gaseous SiF3(O2CH), name: trifluoro(formato)silane
functional: r2SCAN-D4//ωB97X-D3(BJ)
remark: not checked against measurements
first vertical ionization energy: 11.72 eV
adiabatic ionization potential: 11.09 eV
EA_ad: 0.57 eV
VDE (anion): 2.61 eV

ZrIr3B4 (P63/m), r2SCAN structure
functional: LAK
product of bulk resistivity and electron mean free path for current along a, with constant mean free path: 28.4 ×10⁻¹⁶ Ω m²
product of bulk resistivity and electron mean free path for current along c, with constant mean free path: 11.7 ×10⁻¹⁶ Ω m²
ρ×λ figure of merit (constant mean free path, from the isotropic average of the conductivity tensor): 19.2 ×10⁻¹⁶ Ω m²

SiBr₃Cl* → SiBr₃* + Cl* on the Si-terminated tetragonal WSi₂(112) surface
functional: harmonic transition-state theory on RPBE//rev-vdW-DF2
log10 of the reverse rate constant in s⁻¹ at 300 °C, per site at unit coverages: -6.4
log10 of the reactive sticking coefficient at 300 °C: -12.6

substitutional defect Si_Se in an unsupported 2H-WSe₂ sheet one monolayer thick
functional: rev-vdW-DF2
remark: not checked against measurements
formation energy when neutral (from diamond-structure Si and solid Se): 2.91 eV

oxygen vacancy with incorporated sulfur near the interface of amorphous SiO₂ on amorphous InGaZnO₄, model 2, 1.7 Å into the amorphous SiO2 from interface 1
functional: HISS
remark: one site in one model; a nearby site is lower; a lower state of another sort isn't counted; includes a wider rearrangement of the stack; not checked against measurements
dissociation energy for release of a free S atom, defect charge q = +1 in both initial and final states: 4.06 eV

*SiCl₃N(C(CH₃)(NCH₃))(CH₃) → *Me-amd + *SiCl₃ on CoSi₂(111) (Si-term.), Me-amd: N,N'-dimethylacetamidinate
functional: harmonic transition-state theory on r2SCAN+rVV10//rev-vdW-DF2
remark: the same calculation in rev-vdW-DF2 missed its lab check on barriers; a lower, chelated state may have been missed; only an estimate, as no saddle converged
log10 kf(200 °C) in s⁻¹: 4.9
log10 kf(300 °C) in s⁻¹: 6.7
log10 kf(400 °C) in s⁻¹: 8.0

the 180° domain wall on (31-40) in wurtzite MgSe, an IDB* with a kink every 3½ cells, whose step moves those kinks, at +3% biaxial strain across the polar axis
functional: r2SCAN+rVV10
average magnesium bond length within a domain: 2.597 Å
average magnesium bond length at the domain wall: 2.599 Å
average Mg bond length at the saddle point of domain-wall motion: 2.610 Å

ScAu (Pm-3m), r2SCAN structure
functional: PBEsol + Boltzmann transport with a constant mean free path
remark: the same calculation in r2SCAN missed its lab check; the lattice has imaginary phonons at 295 K in one or more functionals
295 K ordinary Hall coeff. (low field, − for electrons, + for holes): 0.047 ×10⁻¹⁰ m³/C